[r2SCAN meta-GGA] a-InGaZnO (In:Ga:Zn = 2:1:1), Ga atom (bonded to 5 O at 1.88 to 2.16 Å), defect-free, quenched sample 8 (remark: such values missed their lab check; a learned potential made the glass): C_Q(⁷¹Ga) = 11.2 MHz, asymmetry parameter of the nuclear quadrupole interaction = 0.36